Co4Si9Th7 (space group P-6) was studied in r²SCAN, where its density equals 8.61 g/cm^3, its decomposition energy ΔEd (compound minus competing phases) equals 38 meV atom⁻¹, its cohesive energy Ec equals 5.84 eV/atom and its Fermi-level density of states equals 0.60 per eV per atom.